{"formula": "CaPt2BP", "sg": "I4mm", "xc": "PET-OMat-S (machine-learned potential)", "remark": "doubtful: the cell is unstable against strain in DFT", "elastic constant C11 [GPa]": 89.76, "elastic constant C12 [GPa]": 234.7, "elastic constant C13 [GPa]": 116.7, "elastic constant C33 [GPa]": 223.5, "elastic constant C44 [GPa]": 65.77}
{"formula": "Cs2SrSe2O8", "sg": "R-3m", "xc": "MACE-MPA-0 (machine-learned potential)", "elastic constant C11 [GPa]": 25.37, "elastic constant C12 [GPa]": 42.42, "elastic constant C13 [GPa]": 12.55, "elastic constant C33 [GPa]": 27.34, "elastic constant C44 [GPa]": 8.13, "highest Γ-point phonon frequency of the simulation cell [cm^-1]": 839.0}
{"formula": "SrCaSn2N4", "sg": "P4mm", "xc": "DFT-PBEsol", "remark": "doubtful: the cell is unstable against strain in DFT", "elastic constant C11 [GPa]": 102.0, "elastic constant C12 [GPa]": 172.9, "elastic constant C13 [GPa]": 56.82, "elastic constant C33 [GPa]": 202.2, "elastic constant C44 [GPa]": -398.0}
{"formula": "Ti5Nb", "sg": "P-62m", "xc": "DFT-PBEsol", "remark": "doubtful: the cell is unstable against strain in DFT", "elastic constant C11 [GPa]": -203.5, "elastic constant C12 [GPa]": 482.5, "elastic constant C13 [GPa]": 96.11, "elastic constant C33 [GPa]": 205.8, "elastic constant C44 [GPa]": 18.49}
{"formula": "Ni3Co2Cu", "sg": "P-3m1", "xc": "PET-OMat-S (machine-learned potential)", "remark": "doubtful: the cell is unstable against strain in DFT", "elastic constant C11 [GPa]": 299.6, "elastic constant C12 [GPa]": 156.3, "elastic constant C13 [GPa]": 92.65, "elastic constant C33 [GPa]": 360.5, "elastic constant C44 [GPa]": 17.52}
{"formula": "Li2AlF5", "sg": "P4/mmm", "xc": "PET-MAD-S 1.6+D3(BJ) (machine-learned potential)", "remark": "doubtful: the cell is unstable against strain in DFT", "elastic constant C11 [GPa]": 92.57, "elastic constant C12 [GPa]": 3.76, "elastic constant C13 [GPa]": 5.85, "elastic constant C33 [GPa]": 201.2, "elastic constant C44 [GPa]": -66.11}
{"formula": "Zn3SnTe4", "sg": "I-42m", "xc": "DFT-PBEsol", "remark": "doubtful: the cell is unstable against strain in DFT", "elastic constant C11 [GPa]": 51.97, "elastic constant C12 [GPa]": 37.07, "elastic constant C13 [GPa]": 36.69, "elastic constant C33 [GPa]": 50.23, "elastic constant C44 [GPa]": -32.05}
{"formula": "Cu2SnSb2", "sg": "R-3m", "xc": "PET-OMat-S (machine-learned potential)", "elastic constant C11 [GPa]": 82.52, "elastic constant C12 [GPa]": 40.40, "elastic constant C13 [GPa]": 61.68, "elastic constant C33 [GPa]": 76.60, "elastic constant C44 [GPa]": 20.11}
{"formula": "CuAu2Zn", "sg": "P4mm", "xc": "PET-OMat-S (machine-learned potential)", "elastic constant C11 [GPa]": 112.0, "elastic constant C12 [GPa]": 118.6, "elastic constant C13 [GPa]": 121.3, "elastic constant C33 [GPa]": 140.3, "elastic constant C44 [GPa]": 47.98}
{"formula": "LuTaO4", "sg": "I41/a", "xc": "MACE-MPA-0+D3(BJ) (machine-learned potential)", "remark": "doubtful: the cell is unstable against strain in DFT", "elastic constant C11 [GPa]": 278.8, "elastic constant C12 [GPa]": 134.3, "elastic constant C13 [GPa]": 61.89, "elastic constant C33 [GPa]": 232.0, "elastic constant C44 [GPa]": 19.20}
{"formula": "NiCo2GeSi2", "sg": "P4mm", "xc": "PET-OMat-S (machine-learned potential)", "elastic constant C11 [GPa]": 191.7, "elastic constant C12 [GPa]": 130.8, "elastic constant C13 [GPa]": 109.3, "elastic constant C33 [GPa]": 139.9, "elastic constant C44 [GPa]": -204.6}
{"formula": "NaOsF6", "sg": "R-3m", "xc": "HSE12", "remark": "doubtful: the cell is unstable against strain in DFT", "elastic constant C11 [GPa]": -7.66, "elastic constant C12 [GPa]": 53.54, "elastic constant C13 [GPa]": 14.03, "elastic constant C33 [GPa]": 24.24, "elastic constant C44 [GPa]": 4.83}
{"formula": "HfRhIrSn", "sg": "F-43m", "xc": "HISS", "remark": "doubtful: the cell is unstable against strain in DFT", "elastic constant C11 [GPa]": 54.99, "elastic constant C12 [GPa]": 305.3, "elastic constant C44 [GPa]": 78.88}
{"formula": "ordered Mg0.25Hg0.75O", "sg": "P-43m", "xc": "DFT-PBEsol", "remark": "doubtful: the cell is unstable against strain in DFT", "elastic constant C11 [GPa]": 107.8, "elastic constant C12 [GPa]": 96.12, "elastic constant C44 [GPa]": -37.50}
{"formula": "ReFe2In", "sg": "Fm-3m", "xc": "SevenNet-0 (machine-learned potential)", "elastic constant C11 [GPa]": 150.2, "elastic constant C12 [GPa]": 138.5, "elastic constant C44 [GPa]": -848.7}
{"formula": "YRhAgZn", "sg": "F-43m", "xc": "SevenNet-0 (machine-learned potential)", "elastic constant C11 [GPa]": 90.40, "elastic constant C12 [GPa]": 94.71, "elastic constant C44 [GPa]": 4.41}
{"formula": "AuZn2Ge", "sg": "P63/mmc", "xc": "DFT-HSE06", "remark": "doubtful: the cell is unstable against strain in DFT", "elastic constant C11 [GPa]": 65.03, "elastic constant C12 [GPa]": 133.6, "elastic constant C13 [GPa]": 54.67, "elastic constant C33 [GPa]": 138.7, "elastic constant C44 [GPa]": 6.44}
{"formula": "AlAgZn", "sg": "P-6m2", "xc": "DFT-HSE06", "remark": "doubtful: the cell is unstable against strain in DFT", "elastic constant C11 [GPa]": 58.02, "elastic constant C12 [GPa]": 92.04, "elastic constant C13 [GPa]": 66.13, "elastic constant C33 [GPa]": 110.0, "elastic constant C44 [GPa]": -12.73}
{"formula": "RbKLiP", "sg": "P63mc", "xc": "DFT-PBEsol", "elastic constant C11 [GPa]": 34.18, "elastic constant C12 [GPa]": 11.43, "elastic constant C13 [GPa]": 6.04, "elastic constant C33 [GPa]": 1.80, "elastic constant C44 [GPa]": 6.12}
{"formula": "NbW2AlN4", "sg": "P3m1", "xc": "DFT-PBEsol", "remark": "doubtful: the cell is unstable against strain in DFT", "elastic constant C11 [GPa]": 261.7, "elastic constant C12 [GPa]": 252.1, "elastic constant C13 [GPa]": 202.4, "elastic constant C33 [GPa]": 576.1, "elastic constant C44 [GPa]": -14.71}
{"formula": "V4CoZn", "sg": "P4/mmm", "xc": "DFT-HSE06", "remark": "doubtful: the cell is unstable against strain in DFT", "elastic constant C11 [GPa]": 200.2, "elastic constant C12 [GPa]": 233.6, "elastic constant C13 [GPa]": 137.0, "elastic constant C33 [GPa]": 307.1, "elastic constant C44 [GPa]": 47.69}
{"formula": "MgSn2WO6", "sg": "R3", "xc": "DFT-PBEsol", "elastic constant C11 [GPa]": 151.7, "elastic constant C12 [GPa]": 113.5, "elastic constant C13 [GPa]": 36.60, "elastic constant C33 [GPa]": 119.3, "elastic constant C44 [GPa]": 28.64}
{"formula": "Co2RuSn", "sg": "Fm-3m", "xc": "PET-OMat-S (machine-learned potential)", "remark": "doubtful: the cell is unstable against strain in DFT", "elastic constant C11 [GPa]": 163.3, "elastic constant C12 [GPa]": 175.7, "elastic constant C44 [GPa]": 90.56}
{"formula": "MoAl3", "sg": "P63/mmc", "xc": "DFT-PBEsol", "remark": "doubtful: the cell is unstable against strain in DFT", "elastic constant C11 [GPa]": 42.79, "elastic constant C12 [GPa]": 318.1, "elastic constant C13 [GPa]": 78.52, "elastic constant C33 [GPa]": 248.4, "elastic constant C44 [GPa]": 54.88}